DFT results

orthorhombic (Pca2_1) Hf0.5Zr0.5O2(001) ferroelectric capacitor with Mo(110) electrodes at zero bias, 8 cation planes thick, ordered alloy, bcc Mo strained to fit the film, abrupt single-domain model, polarization counted from cubic fluorite, polarized from bottom to top, with one O vacancy between cation planes 5 and 6 from the bottom, on a site that is threefold in the bulk, one per 79 Å², neutral cell
functional: LDA on r²SCAN+rVV10 geometries
remark: not checked against measurements; the defect is spread over several sites
formation energy of a vacancy with respect to O2 at 0 K, without correction: 6.63 eV

MFM capacitor at 0 V (ferroelectric: Pca21 Hf0.5Zr0.5O2 (111), both electrodes: Rh (111)), 6 cation planes thick, ordered alloy, fcc Rh strained to fit the film, abrupt single-domain model, polarization counted from cubic fluorite, polarized from bottom to top, with one O vacancy just above cation plane 1 from the bottom (by its place in the cubic fluorite), on a site that is fourfold in the bulk, one per 45 Å², neutral cell
functional: PBEsol with a finer k-mesh on r²SCAN+rVV10 geometries
remark: not checked against measurements
formation energy of a vacancy with respect to O2 at 0 K, without correction: 3.80 eV